| Compound | Space group | System | Theory | Remark | Isotropic ¹⁸¹Ta hyperfine coupling a [MHz] |
|---|---|---|---|---|---|
| zinc-blende GaP | F-43m | Ta on Ga's site, charge 0, spin 1, about Td symmetry, nucleus: Ta with 4 P at 2.42 to 2.43 Å, part of the defect and with the most spin | HSE | transition-metal guests' couplings missed their lab check; much of the isotropic part may be the PAW potential's error; the PAW potential made test molecules' isotropic parts too large; the orbital term is left out, and may be large; the isotropic part lacks core polarization; in a test radical the isotropic part was over 25% off the all-electron value | -145 |
| monoclinic ZrO₂ | - | tantalum–chlorine defect pair (TaZr–ClO), charge +1, spin 1/2, on the O site with 3 Zr at a mean 2.09 Å, about C1 symmetry, nucleus: Ta with 6 O at 2.03 to 2.20 Å and 1 Cl at 2.37 Å, part of the defect and with the most spin | DD-PBE0 on HSE06 geometries | transition-metal guests' couplings missed their lab check; much of the isotropic part may be the PAW potential's error; the PAW potential made test molecules' isotropic parts too large; the orbital term is left out, and may be large; the isotropic part lacks core polarization | -475 |